* inward diffusion of O at the Ru(10-10) surface, the most weakly bound atom of an adsorbed layer of 14.4 O atoms/nm² (10 per cell), with the others left on the surface, from its most stable site up to 2.15 Å deep to that 2.15 to 4.3 Å deep: BEEF-vdW + harmonic transition-state theory on rescaled rev-vdW-DF2 geometries and vibrations (remark: not checked against measurements) log10 of the rate coefficient in 1/s at 200 °C -9.3, log10 of the rate coefficient in 1/s at 300 °C -5.4, log10 of the rate coefficient in 1/s at 400 °C -2.7
* outward diffusion of H at the Mo(110) surface, the most weakly bound atom of an adsorbed layer of 10.7 H atoms/nm² (6 per cell), with the others left on the surface, from its most stable site up to 2.15 Å deep to that on the surface, no tunneling: BEEF-vdW + harmonic transition-state theory on rescaled rev-vdW-DF2 geometries and vibrations (remark: not checked against measurements; rough, as the saddle is mainly a motion of other atoms; the saddle leads to a state with another adatom moved) log10 of the rate coefficient in 1/s at 200 °C 13.0, log10 of the rate coefficient in 1/s at 300 °C 13.1, log10 of the rate coefficient in 1/s at 400 °C 13.1